First-principles data

## GaInS3 in No. 161, (11-20) surface, 9.5 Å film
DFT (PBE) results
electron affinity (EA): 5.27 eV